Calculated properties

Q: What does LAK + Boltzmann transport with a constant relaxation time give for SrAu3Ge (strontium gold germanide) in P4/nmm (at the r2SCAN equilibrium geometry) (remark: the same calculation in r2SCAN missed its lab check on Hall coefficients for a constant mean free path)?
A: The weak-field ordinary Hall coefficient at 295 K with the magnetic field along the a axis is -1.93 ×10⁻¹⁰ m³/C, the weak-field ordinary Hall constant at 295 K for a c-axis field (positive if hole-like) is -1.72 ×10⁻¹⁰ m³/C and the directional mean of the ordinary Hall coefficient for ωcτ ≪ 1 at 295 K (RH < 0 for electrons) is -1.86 ×10⁻¹⁰ m³/C.

Q: What does scalar-relativistic r2SCAN give for a pair of neutral Ge and Lu atoms in vacuum (Lu → Ge (at rest), vs. E_lab, classical scattering on the repulsive part of V(r), lowest state found) (remark: not checked against measurements)?
A: The −(1/N)(dE/dx)_n at E = 341 eV is 640 eV Å², the −(1/N)(dE/dx)_n at E = 1023 eV is 1230 eV Å², the −(1/N)(dE/dx)_n at E = 3409 eV is 2320 eV Å² and the −(1/N)(dE/dx)_n at E = 10227 eV is 3910 eV Å².

Task: estimate the r2SCAN-D4/SMD//B3LYP-D4 with no outer waters result for the substitution of NH3 for H2O in aqueous [Zn(H2O)6]²⁺ to form [Zn(NH3)(H2O)5]²⁺ (remark: the same calculation in ωB97M-V/SMD missed its lab check; the method's mean absolute error on like measurements is 8.8 log units).
Answer: decadic logarithm of the complexation constant at 25 °C 5.4

Task: estimate the r2SCAN ΔSCF on r2SCAN+rVV10 geometries result for a surface Ir atom (bonded to 9 Ir, and to N of the adsorbate; 1.2 Å below the adsorbate-free surface's top heavy atom) beside intact adsorbed N2O on Ir(111), with a quarter layer of O in fcc hollows (2×2) (coverage 0.98 per nm²) (remark: at best metastable, as a reacted form is lower).
Answer: Ir 4f7/2 binding energy (referenced to the Fermi level, calibrated to one measured line) 60.64 eV, XPS chemical shift of Ir 4f7/2 from the substrate component -0.17 eV, initial-state component of the Ir 4f7/2 binding energy shift with respect to the substrate line -0.27 eV and screening component of the substrate-referenced iridium 4f7/2 binding-energy shift 0.10 eV